ZnAl10O16 in R3m, Zn vacancy by r2SCAN with HSE06 band edges -> unpaired electron count at charge -1 1, unpaired electron count at charge -2 0.00
K2Au2SnS4 in P-1, Ba_Au, site 2i at 0.47 0.28 0.18 by r2SCAN+rVV10 with HSE06 band edges -> unpaired electron count at charge +1 0.00, unpaired electron count at charge 0 1, unpaired electron count at charge -1 0.00
LiCaYBr6 in P-31c, Zr_Y by r2SCAN+rVV10 with HSE06 band edges -> unpaired electron count at charge +1 0.00, unpaired electron count at charge 0 1, unpaired electron count at charge -1 2
Sr2GaGeN in P21/m, C_N by r2SCAN with HSE06 band edges -> unpaired electron count at charge 0 1, unpaired electron count at charge -1 0.00
NaCl-type calcium selenide, Eu_Ca by r2SCAN+rVV10 with HSE06 band edges -> unpaired electron count at charge +1 6, unpaired electron count at charge 0 7
M'-type lutetium tantalate, Ta_i by r2SCAN with HSE06 band edges -> unpaired electron count at charge +5 0.00, unpaired electron count at charge +4 1, unpaired electron count at charge +3 0.00, unpaired electron count at charge +2 1, unpaired electron count at charge +1 0.00, unpaired electron count at charge 0 1
YScO2Se in P21/m, Mg_Sc by r2SCAN with HSE06 band edges (remark: further charges may be stable) -> unpaired electron count at charge 0 1, unpaired electron count at charge -1 0.00
Ba3Hf2O7 in I4/mmm, N on O's site, site 8g at 0 0.5 0.1 by r2SCAN with HSE06 band edges (remark: further charges may be stable) -> unpaired electron count at charge +3 2, unpaired electron count at charge +2 1, unpaired electron count at charge 0 1, unpaired electron count at charge -1 0.00
bridgmanite (magnesium metasilicate), Al_Mg by r2SCAN with HSE06 band edges (remark: further charges may be stable) -> unpaired electron count at charge +1 0.00, unpaired electron count at charge 0 1
scandium oxychloride (ScOCl) in Pmmn, N_O by r2SCAN+rVV10 with HSE06 band edges -> unpaired electron count at charge +3 0.00, unpaired electron count at charge +2 1, unpaired electron count at charge 0 1, unpaired electron count at charge -1 0.00
FeAs4 in C2221, N on As's site, site 8c at 0.22 0.48 0.7 by r2SCAN with HSE06 band edges -> unpaired electron count at charge +1 1, unpaired electron count at charge 0 0.00, unpaired electron count at charge -1 1
Rb4Th2(P2Se6)3 in P-1, Th vacancy, site 2i at 0.19 0.78 0.28 by r2SCAN+rVV10 with HSE06 band edges (remark: further charges may be stable) -> unpaired electron count at charge 0 0.00, unpaired electron count at charge -1 1, unpaired electron count at charge -2 0.00